Simulation summary

crystal; space group; system; theory; remark; surface energy [J/m2]
Ta5W; C2/m; (201) surface plane; r²SCAN; -; 2.84
Pd6Se; Pnma; (210) surface plane; r²SCAN; -; 0.95
Th2Cu2Sn; P4/mbm; (110) surface plane; r²SCAN; -; 1.27
Ti4N5; I4/m; (001) surface plane; r²SCAN; -; 1.28
YNiZn; Pnma; (210) surface plane, spin-unpolarized; r²SCAN; -; 1.24
Ni8Ir2Ge; C2/m; (100) surface plane; r²SCAN; -; 2.15
Ti3Ru; Immm; (112) surface; r²SCAN; -; 2.26
ZrZn16Ge15As8P24; P1; (112) surface plane; r²SCAN; -; 0.83
Cs16CaHg7I8Br24; Cm; (001) surface plane; r²SCAN; -; 0.07
Ag3Sb4Te8; P2/m; (10-1) surface plane; r2SCAN+rVV10; perhaps lowered by a distortion; 0.14
NdAu2Al2; P4/nmm; (112) surface plane; r²SCAN; -; 1.23
Fe4AlSi3; R3; (10-11) surface; r²SCAN; -; 2.02
TiTa3Si2; Fmm2; (113) surface plane; r²SCAN; -; 2.66
CaZn4Te5; P3m1; (11-20) surface plane; r2SCAN+rVV10; -; 0.33
Fe4Co3; R-3m; (11-20) surface plane; r²SCAN; -; 2.56
Ti3GeO8; P2/m; (20-1) surface; r²SCAN; -; 0.83
Fe3Rh4Si; R-3m; (0001) surface; r²SCAN; -; 2.05
ordered Mg0.5Zn0.5SiP2; I-4; (110) surface plane; r2SCAN+rVV10; -; 1.05
ZrNb3C4; R-3m; (01-18) surface plane; r²SCAN; -; 1.60
Ag3SeF2; Immm; (103) surface plane; r2SCAN+rVV10; -; 0.56
rhombohedral Y2Co17; -; (0001) surface plane; r²SCAN; -; 2.24
Zr6AuBi2; P-62m; (10-10) surface plane; r²SCAN; -; 1.46
elpasolite Rb2NaFeF6; -; (110) surface plane; r2SCAN+U; -; 0.51
Ba4PdTaO8; Cmmm; (010) surface plane; r²SCAN; -; 0.53